First-principles data

According to DFT-r2SCAN, interstitial C at the Σ75 (3 4̄ 0)/(2 1̄1 10) 52.2° asymmetric grain boundary in CsCl-type NiAl (site 14 of 108, sorted from most to least stable with an ML potential, 0.81 solute atoms nm⁻²) (remark: may depend on the cell's size) has a minimum C-Al distance of 1.98 Å and a V_Vor of solute C of 9.0 Å3.